Formula, Symmetry, Case, Method, Remark, Result
La2PdRh, "Pm, no. 6", -, LDA, -, density of states within about 0.4 eV of the Fermi level 0.609 states/eV per atom
MgHfRh4Zn2, "P4/mmm, no. 123", "neutral Rh antisite on the Mg site (Rh_Mg), 32 atoms/cell", PBEsol, -, density of states within about 0.4 eV of the Fermi level 0.526 states/eV per atom
Y6SiTe3S2, "C2/m, no. 12", "neutral vacancy on the Y sublattice (V_Y) (site 2 of 2), 36 atoms/cell", PBEsol, -, density of states within about 0.4 eV of the Fermi level 0.355 states/eV per atom
MgLaCuZn, F-43m, "Ca substituting for Mg, 1 in 8", r2SCAN, -, density of states within about 0.4 eV of the Fermi level 0.535 states/eV per atom
CoCuAl3, R3m, "neutral Co vacancy, 35-atom cell", HSE06, -, density of states within about 0.4 eV of the Fermi level 0.312 states/eV per atom; spin polarisation near the Fermi level -14.11 %; net spin moment of the cell 11.04 μB; largest spin moment on one atom 1.840 μB
Sr5Au4Ge, P4/mmm, "La substituting for Sr (site 3 of 3), 1 in 20", r2SCAN+D3(BJ), -, density of states within about 0.4 eV of the Fermi level 0.554 states/eV per atom
Y6Al2N, "Fm-3m, no. 225", "neutral vacancy on the N sublattice (V_N), 36 atoms/cell", MS-PBEl, -, density of states within about 0.4 eV of the Fermi level 0.835 states/eV per atom
Ba2YbReO6, "Fm-3m, no. 225", -, r2SCAN, doubtful, density of states within about 0.4 eV of the Fermi level 0.890 states/eV per atom
ordered W0.6Mo0.4Si2, "I4/mmm, no. 139", -, LDA (VWN), -, density of states within about 0.4 eV of the Fermi level 0.129 states/eV per atom
Nb5As4, "I4/m, no. 87", -, r2SCAN, -, density of states within about 0.4 eV of the Fermi level 0.407 states/eV per atom
SrYNi2Ge4, C2, "La substituting for Sr, 1 in 4", r2SCAN+rVV10, -, density of states within about 0.4 eV of the Fermi level 0.387 states/eV per atom
VNiGa, "I4mm, no. 107", -, HSE06, -, density of states within about 0.4 eV of the Fermi level 0.486 states/eV per atom
Ti3AgCu4, Pmm2, "neutral Cu vacancy (next to 4 Ag, 6 Cu and 2 Ti), 32-atom cell", PBEsol, -, density of states within about 0.4 eV of the Fermi level 0.837 states/eV per atom
Sc3SiC, "Pm-3m, no. 221", "In substituting for Si (In_Si), x_In = 12.5%", HSE12, -, density of states within about 0.4 eV of the Fermi level 0.309 states/eV per atom
Pt4Ni3, "R3, no. 146", "neutral Ni antisite on the Pt site (Ni_Pt) (site 1 of 2), 28 atoms/cell", r2SCAN, -, density of states within about 0.4 eV of the Fermi level 1.032 states/eV per atom; spin polarisation near the Fermi level -56.67 %; net spin moment of the cell 17.11 μB; largest spin moment on one atom 0.999 μB
La2CoZnBi, "P4/mmm, no. 123", "Mg substituting for Zn (Mg_Zn), 1 of 6 replaced", HSE06, "doubtful: the cells may differ in a second way, such as a distortion that only some of them made, so their differences needn't come from the stated change", density of states within about 0.4 eV of the Fermi level 0.287 states/eV per atom
La8P3Se5, "R-3m, no. 166", "neutral vacancy on the Se sublattice (V_Se) (site 2 of 3), 32 atoms/cell", PBEsol, -, density of states within about 0.4 eV of the Fermi level 0.513 states/eV per atom
Mo2CrPtN, "P4/mmm, no. 123", "neutral Cr antisite on the Mo site (Cr_Mo), 30 atoms/cell", r2SCAN, doubtful, density of states within about 0.4 eV of the Fermi level 0.702 states/eV per atom; spin polarisation near the Fermi level -0.86 %; net spin moment of the cell 8.914 μB; largest spin moment on one atom 2.514 μB
PtCo3Ni, "Cm, no. 8", -, PBEsol, -, density of states within about 0.4 eV of the Fermi level 1.131 states/eV per atom; spin polarisation near the Fermi level -64.29 %; shear modulus (Hill average) 116.3 GPa; Young's modulus (Hill average) 301.1 GPa; largest spin moment on one atom 1.782 μB; Poisson's ratio (Hill average) 0.294
YRh7, "Fm-3m, no. 225", -, revTPSS, -, density of states within about 0.4 eV of the Fermi level 0.991 states/eV per atom
Sc3HfZn4, "P4/mmm, no. 123", "neutral vacancy on the Sc sublattice (V_Sc) (site 1 of 2), 32 atoms/cell", BEEF-vdW, -, density of states within about 0.4 eV of the Fermi level 0.863 states/eV per atom
Zr4ZnGa, "I422, no. 97", "Sn substituting for Ga (Sn_Ga), 1 of 4 replaced", OFR2, -, density of states within about 0.4 eV of the Fermi level 1.216 states/eV per atom
Ru3Ir, "P-6m2, no. 187", -, PBEsol, -, density of states within about 0.4 eV of the Fermi level 0.824 states/eV per atom
NbPd6Zn, "P4/mmm, no. 123", "neutral Nb antisite on the Zn site (Nb_Zn), 32 atoms/cell", PBEsol, -, density of states within about 0.4 eV of the Fermi level 0.319 states/eV per atom